According to DFT-r2SCAN, HfZr5C5 in C2/m has an intraband plasma frequency of 3.16 eV, a vF,rms of 4.10 ×10⁵ m/s, a bulk resistivity × electron mean free path of 22.0 ×10⁻¹⁶ Ω m², a smallest principal plasma frequency of 2.74 eV, a largest principal value of ωp of 3.64 eV and a resistivity × MFP along the best axis of 17.7 ×10⁻¹⁶ Ω m². According to DFT-r2SCAN, Co2Ni in Cmcm has an intraband plasma frequency of 6.23 eV, a vF,rms of 4.92 ×10⁵ m/s, a bulk resistivity × electron mean free path of 8.93 ×10⁻¹⁶ Ω m², a smallest principal plasma frequency of 6.12 eV, a largest principal value of ωp of 6.33 eV and a resistivity × MFP along the best axis of 8.58 ×10⁻¹⁶ Ω m². At the DFT-r2SCAN level, CaBe2Ge2-type SrPt2As2 shows an intraband plasma frequency of 4.17 eV, a vF,rms of 4.60 ×10⁵ m/s, a bulk resistivity × electron mean free path of 15.9 ×10⁻¹⁶ Ω m², a smallest principal plasma frequency of 2.39 eV, a largest principal value of ωp of 4.82 eV and a resistivity × MFP along the best axis of 12.0 ×10⁻¹⁶ Ω m². At the DFT-r2SCAN level, Zr3NbZn2 in P4/mmm shows an intraband plasma frequency of 4.30 eV, a vF,rms of 3.93 ×10⁵ m/s, a bulk resistivity × electron mean free path of 11.0 ×10⁻¹⁶ Ω m², a smallest principal plasma frequency of 2.71 eV, a largest principal value of ωp of 4.91 eV and a resistivity × MFP along the best axis of 8.57 ×10⁻¹⁶ Ω m². According to DFT-r2SCAN, FeRh6Zn5 in Immm has an intraband plasma frequency of 4.40 eV, a vF,rms of 4.79 ×10⁵ m/s, a bulk resistivity × electron mean free path of 13.2 ×10⁻¹⁶ Ω m², a smallest principal plasma frequency of 3.83 eV, a largest principal value of ωp of 4.91 eV and a resistivity × MFP along the best axis of 10.9 ×10⁻¹⁶ Ω m². According to DFT-r2SCAN, η-Nb3Fe3N has an intraband plasma frequency of 2.19 eV, a vF,rms of 2.43 ×10⁵ m/s, a bulk resistivity × electron mean free path of 26.4 ×10⁻¹⁶ Ω m² and a transport spin polarisation of 98 %. At the DFT-r2SCAN level, Sr2CaLaIr in P4/mmm shows an intraband plasma frequency of 2.79 eV, a vF,rms of 4.17 ×10⁵ m/s, a bulk resistivity × electron mean free path of 28.4 ×10⁻¹⁶ Ω m², a smallest principal plasma frequency of 2.75 eV, a largest principal value of ωp of 2.81 eV and a resistivity × MFP along the best axis of 27.3 ×10⁻¹⁶ Ω m². At the DFT-r2SCAN level, MgTiPd14 in P4/mmm shows an intraband plasma frequency of 4.11 eV, a vF,rms of 3.39 ×10⁵ m/s, a bulk resistivity × electron mean free path of 11.9 ×10⁻¹⁶ Ω m², a smallest principal plasma frequency of 3.69 eV, a largest principal value of ωp of 4.31 eV and a resistivity × MFP along the best axis of 11.1 ×10⁻¹⁶ Ω m². At the DFT-r2SCAN level, VFe2 in I4/mmm shows an intraband plasma frequency of 4.59 eV, a vF,rms of 4.95 ×10⁵ m/s, a bulk resistivity × electron mean free path of 12.7 ×10⁻¹⁶ Ω m², a smallest principal plasma frequency of 4.17 eV, a largest principal value of ωp of 4.78 eV and a resistivity × MFP along the best axis of 12.0 ×10⁻¹⁶ Ω m². At the DFT-r2SCAN level, La2NiIr in P21/m shows an intraband plasma frequency of 4.11 eV, a vF,rms of 5.30 ×10⁵ m/s, a bulk resistivity × electron mean free path of 16.0 ×10⁻¹⁶ Ω m², a smallest principal plasma frequency of 3.31 eV, a largest principal value of ωp of 4.52 eV and a resistivity × MFP along the best axis of 13.6 ×10⁻¹⁶ Ω m². According to DFT-r2SCAN, Ni19Ge12 in C2 has an intraband plasma frequency of 2.89 eV, a vF,rms of 2.67 ×10⁵ m/s, a bulk resistivity × electron mean free path of 17.3 ×10⁻¹⁶ Ω m², a smallest principal plasma frequency of 2.44 eV, a largest principal value of ωp of 3.13 eV and a resistivity × MFP along the best axis of 15.6 ×10⁻¹⁶ Ω m². According to DFT-r2SCAN, Pd2Cu3Ag2 in C2/m has an intraband plasma frequency of 6.06 eV, a vF,rms of 8.37 ×10⁵ m/s, a bulk resistivity × electron mean free path of 11.8 ×10⁻¹⁶ Ω m², a smallest principal plasma frequency of 5.32 eV, a largest principal value of ωp of 6.80 eV and a resistivity × MFP along the best axis of 10.1 ×10⁻¹⁶ Ω m². According to DFT-r2SCAN, BaPdPtAl in R3m has an intraband plasma frequency of 4.37 eV, a vF,rms of 6.62 ×10⁵ m/s, a bulk resistivity × electron mean free path of 18.6 ×10⁻¹⁶ Ω m², a smallest principal plasma frequency of 2.66 eV, a largest principal value of ωp of 5.01 eV and a resistivity × MFP along the best axis of 15.1 ×10⁻¹⁶ Ω m². According to DFT-r2SCAN, CaAu11In in C2/m has an intraband plasma frequency of 5.17 eV, a vF,rms of 8.53 ×10⁵ m/s, a bulk resistivity × electron mean free path of 16.7 ×10⁻¹⁶ Ω m², a smallest principal plasma frequency of 4.50 eV, a largest principal value of ωp of 5.87 eV and a resistivity × MFP along the best axis of 13.3 ×10⁻¹⁶ Ω m². At the DFT-r2SCAN level, BaCo2Ge2 in Fddd shows an intraband plasma frequency of 2.66 eV, a vF,rms of 3.41 ×10⁵ m/s, a bulk resistivity × electron mean free path of 25.2 ×10⁻¹⁶ Ω m², a smallest principal plasma frequency of 1.87 eV, a largest principal value of ωp of 3.27 eV and a resistivity × MFP along the best axis of 17.5 ×10⁻¹⁶ Ω m². At the DFT-r2SCAN level, TaRuRhGe in I-4m2 shows an intraband plasma frequency of 2.66 eV, a vF,rms of 4.35 ×10⁵ m/s, a bulk resistivity × electron mean free path of 35.4 ×10⁻¹⁶ Ω m², a smallest principal plasma frequency of 1.94 eV, a largest principal value of ωp of 3.69 eV and a resistivity × MFP along the best axis of 19.5 ×10⁻¹⁶ Ω m². At the DFT-r2SCAN level, CaMg2Cu2Sn2 in R-3m shows an intraband plasma frequency of 4.07 eV, a vF,rms of 8.03 ×10⁵ m/s, a bulk resistivity × electron mean free path of 24.1 ×10⁻¹⁶ Ω m², a smallest principal plasma frequency of 3.41 eV, a largest principal value of ωp of 4.37 eV and a resistivity × MFP along the best axis of 21.1 ×10⁻¹⁶ Ω m². According to r²SCAN+U, BaV2SbO8 in P-3 has an intraband plasma frequency of 0.68 eV, a vF,rms of 1.09 ×10⁵ m/s, a bulk resistivity × electron mean free path of 158 ×10⁻¹⁶ Ω m², a smallest principal plasma frequency of 0.45 eV, a largest principal value of ωp of 0.77 eV and a resistivity × MFP along the best axis of 126 ×10⁻¹⁶ Ω m². According to DFT-r2SCAN, Sr2Zn3In5 in P-4m2 has an intraband plasma frequency of 4.85 eV, a vF,rms of 8.33 ×10⁵ m/s, a bulk resistivity × electron mean free path of 18.1 ×10⁻¹⁶ Ω m², a smallest principal plasma frequency of 4.00 eV, a largest principal value of ωp of 5.22 eV and a resistivity × MFP along the best axis of 15.7 ×10⁻¹⁶ Ω m². At the DFT-r2SCAN level, Ni2PtSb6 in P-31m shows an intraband plasma frequency of 3.17 eV, a vF,rms of 5.79 ×10⁵ m/s, a bulk resistivity × electron mean free path of 29.8 ×10⁻¹⁶ Ω m², a smallest principal plasma frequency of 2.45 eV, a largest principal value of ωp of 4.25 eV and a resistivity × MFP along the best axis of 17.9 ×10⁻¹⁶ Ω m². According to DFT-r2SCAN, PtCrTiO6 in P42nm has an intraband plasma frequency of 0.22 eV, a vF,rms of 1.13 ×10⁵ m/s, a smallest principal plasma frequency of 0.16 eV, a largest principal value of ωp of 0.24 eV and a transport spin polarisation of 100 %. According to DFT-r2SCAN, BaSrZn in I4mm has an intraband plasma frequency of 3.21 eV, a vF,rms of 4.81 ×10⁵ m/s, a bulk resistivity × electron mean free path of 24.2 ×10⁻¹⁶ Ω m², a smallest principal plasma frequency of 2.94 eV, a largest principal value of ωp of 3.34 eV and a resistivity × MFP along the best axis of 21.6 ×10⁻¹⁶ Ω m². According to DFT-r2SCAN, SrY2InO in P4/mmm has an intraband plasma frequency of 2.96 eV, a vF,rms of 4.33 ×10⁵ m/s, a bulk resistivity × electron mean free path of 24.6 ×10⁻¹⁶ Ω m², a smallest principal plasma frequency of 2.44 eV, a largest principal value of ωp of 3.19 eV and a resistivity × MFP along the best axis of 21.1 ×10⁻¹⁶ Ω m². At the DFT-r2SCAN level, Zr2ZnAl3 in R-3m shows an intraband plasma frequency of 2.70 eV, a vF,rms of 3.47 ×10⁵ m/s, a bulk resistivity × electron mean free path of 24.3 ×10⁻¹⁶ Ω m², a smallest principal plasma frequency of 2.57 eV, a largest principal value of ωp of 2.77 eV and a resistivity × MFP along the best axis of 23.3 ×10⁻¹⁶ Ω m².